DFT results

According to r2SCAN+rVV10, RuO4 adsorbed on a full inhibitor layer of butanoic acid (bound by nPrCOOH + OH* → C4H7O2* + H2O; 3.4 per nm²) on amorphous SiO2 with 4.1 OH per nm² (1.45 nm² cell) (remark: not checked against measurements; one patch of a glass that a learned potential made; the slab has a lower form) has a molecular E$_{ads}$, negative for exothermic adsorption of -0.57 eV. At the rev-vdW-DF2//r2SCAN+rVV10 level, tetrakis(dimethylamido)hafnium adsorbed on a full inhibitor layer of 1,2-ethanedithiol (bound by ethanedithiol → C2H4* + 2 S* + H2; 2.0 per nm²), less one molecule per cell, on bare W(110) (1.48 nm² cell) (remark: not checked against measurements) shows a molecular E$_{ads}$, negative for exothermic adsorption of -1.22 eV. According to HSE06-D3(BJ)//r2SCAN+rVV10, Mo(C6H6)2 adsorbed on a full inhibitor layer of acetic acid (bound by AcOH + NH2* → C2H3O2* + NH3; 4.3 per nm²) on a-Si$_{3}$N$_{4}$ with 4.3 NH$_{2}$/nm² and 4.3 NH/nm² (1.16 nm² of surface per supercell) (remark: not checked against measurements; a structure isn't fully relaxed; one patch of a glass that a learned potential made; the slab has a lower form) has a molecular E$_{ads}$, negative for exothermic adsorption of -0.76 eV.